- FePt4PdAs [No. 123]: N12 electronic density of states near the Fermi level (within about 0.4 eV) 0.623 states/eV per atom, largest atomic spin magnetic moment 3.195 μ_B
- Zr4NiGa [No. 124], at 6 gigapascals: SCAN+rVV10 electronic density of states near the Fermi level (within about 0.4 eV) 1.125 states/eV per atom
- Cd3Zn3SeTe5 [No. 10]: DFT (r2SCAN) electronic density of states near the Fermi level (within about 0.4 eV) 0.288 states/eV per atom
- CoFe7B4 [Amm2]: DFT (PBEsol) electronic density of states near the Fermi level (within about 0.4 eV) 0.871 states/eV per atom, DOS spin polarization near E_F -9.78 %, largest atomic spin magnetic moment 1.839 μ_B
- Y3Sc3P2As3Sb [Cm]: rev-vdW-DF2 electronic density of states near the Fermi level (within about 0.4 eV) 0.151 states/eV per atom
- TaPb2 [No. 70]: WC electronic density of states near the Fermi level (within about 0.4 eV) 0.543 states/eV per atom
- Hf8Ni4As3P [No. 8]: DFT (LDA) electronic density of states near the Fermi level (within about 0.4 eV) 0.676 states/eV per atom
- C20H20F6O4PS12 [P-1], +1.5% uniaxial strain along [010]: r2SCAN+D4 electronic density of states near the Fermi level (within about 0.4 eV) 0.068 states/eV per atom
- UMo6S8 [No. 148], under biaxial strain of +1% in the (10-10) plane: PBEsol+D3(BJ)-ATM electronic density of states near the Fermi level (within about 0.4 eV) 0.534 states/eV per atom, DOS spin polarization near E_F 74.48 %
- Hf7Co6 [No. 166], in the Nb7Co6 lattice: r2SCAN+rVV10 electronic density of states near the Fermi level (within about 0.4 eV) 0.781 states/eV per atom
- Hf2CoNiSi2Ge2 [P1], P1 order with 50% unlike pairs: DFT (r2SCAN) electronic density of states near the Fermi level (within about 0.4 eV) 0.354 states/eV per atom, E_rel (reference: Pm ordering, 75% unlike pairs) 2.168 meV per atom
- ScB12 [Fm-3m]: DFT (PBEsol) electronic density of states near the Fermi level (within about 0.4 eV) 0.080 states/eV per atom
- HfZrTi2Te8 [No. 10], -2.25% [100] uniaxial strain: HSE06+D3(BJ) electronic density of states near the Fermi level (within about 0.4 eV) 0.246 states/eV per atom
- ZrTaSn2Te8 [No. 10]: rev-vdW-DF2 electronic density of states near the Fermi level (within about 0.4 eV) 0.535 states/eV per atom
- Ca2Rh [No. 62]: DFT (PBEsol) electronic density of states near the Fermi level (within about 0.4 eV) 0.494 states/eV per atom, G_VRH 17.25 GPa, VRH-averaged elastic modulus E 46.26 GPa, relative energy vs. the Fm-3m polymorph -85.24 meV per atom, ν (Hill average) 0.340, v_L (polycrystal) 4.126 km/s
- Y2Fe3Al [No. 166]: DFT (r2SCAN) electronic density of states near the Fermi level (within about 0.4 eV) 0.743 states/eV per atom, largest atomic spin magnetic moment 2.522 μ_B
- Mn3Cu [Pmmn], on the lattice of Ni3Cu: DFT (r2SCAN) (remark: doubtful) electronic density of states near the Fermi level (within about 0.4 eV) 0.738 states/eV per atom, DOS spin polarization near E_F -31.03 %, largest atomic spin magnetic moment 2.900 μ_B
- MnCr2GeS6 [R3], R3 order with 38% unlike pairs: DFT (PBEsol) electronic density of states near the Fermi level (within about 0.4 eV) 0.454 states/eV per atom, DOS spin polarization near E_F -51.86 %, largest atomic spin magnetic moment 2.630 μ_B, E_rel (reference: R3 ordering, 100% unlike pairs) -5.563 meV per atom
- WAs [No. 63]: DFT (LDA) electronic density of states near the Fermi level (within about 0.4 eV) 0.571 states/eV per atom
- Y3As2Bi [No. 164], ordered, space group P-3m1, 33% unlike pairs: WC electronic density of states near the Fermi level (within about 0.4 eV) 0.212 states/eV per atom
- FeZn3O4 [Amm2], spins up-up-down: DFT (LDA) electronic density of states near the Fermi level (within about 0.4 eV) 0.394 states/eV per atom, DOS spin polarization near E_F -27.58 %, largest atomic spin magnetic moment 3.476 μ_B, energy difference E − E(ferromagnetic start) 2.648 meV per Fe atom
- NaLi2MoO4 [No. 113]: LAK electronic density of states near the Fermi level (within about 0.4 eV) 0.177 states/eV per atom, DOS spin polarization near E_F 85.03 %, largest atomic spin magnetic moment 0.899 μ_B
- WTe3Se8 [R-3m]: hybrid DFT (HSE06) (remark: doubtful: the average over energy may be far from the value at the Fermi level itself, and can even change the other way) electronic density of states near the Fermi level (within about 0.4 eV) 0.236 states/eV per atom
- Y2Ru3RhB4C2 [No. 21]: TM (remark: doubtful: the average over energy may be far from the value at the Fermi level itself, and can even change the other way) electronic density of states near the Fermi level (within about 0.4 eV) 0.691 states/eV per atom
- PuPd2Si2 [No. 139]: hybrid DFT (HSE06) electronic density of states near the Fermi level (within about 0.4 eV) 0.506 states/eV per atom, largest atomic spin magnetic moment 4.831 μ_B
- Hf2Zr2Se7Te [No. 8], at 6 gigapascals: DFT (r2SCAN) electronic density of states near the Fermi level (within about 0.4 eV) 0.145 states/eV per atom
- Pd12In2AlGa [No. 139], in the Ni12In2AlGa lattice: DFT (PBEsol) electronic density of states near the Fermi level (within about 0.4 eV) 0.590 states/eV per atom
- Li3MgW2Pd18 [No. 107]: DFT (PBEsol) electronic density of states near the Fermi level (within about 0.4 eV) 0.797 states/eV per atom
- Ni2Cu4SnSb7 [No. 6]: TPSS electronic density of states near the Fermi level (within about 0.4 eV) 0.426 states/eV per atom
- LuSe2 [No. 59]: hybrid DFT (HSE06) electronic density of states near the Fermi level (within about 0.4 eV) 0.097 states/eV per atom
- Ti2Ir2CoCuAl2 [No. 115], magnetic configuration: parallel: DFT (PBEsol) electronic density of states near the Fermi level (within about 0.4 eV) 0.563 states/eV per atom, DOS spin polarization near E_F 20.67 %, largest atomic spin magnetic moment 1.048 μ_B
- C8H8O2Te2 [No. 2], at 6 gigapascals: rVV10 electronic density of states near the Fermi level (within about 0.4 eV) 0.087 states/eV per atom